Q: What does r²SCAN give for Ge at the Si position adjacent to interstitial O (Ge_Si–Oᵢ) in α-quartz silicon dioxide (space group P3₂21, no. 154) (q = 0) (remark: such values missed their lab check)?
A: The initial-state O 1s binding-energy shift from the perfect crystal (one atom 1.0 Å from the defect's centre) is 1.68 eV, the initial-state O 1s binding-energy shift from the perfect crystal (one atom 1.3 Å from the defect's centre) is 1.39 eV, the initial-state O 1s binding-energy shift from the perfect crystal (one atom 2.1 Å from the defect's centre) is 0.37 eV, the initial-state O 1s binding-energy shift from the perfect crystal (one atom 2.2 Å from the defect's centre) is 0.29 eV, the initial-state Si 2p binding-energy shift from the perfect crystal (one atom 2.5 Å from the defect's centre) is -0.05 eV and the initial-state O 1s binding-energy shift from the perfect crystal (one atom 2.8 Å from the defect's centre) is 0.28 eV.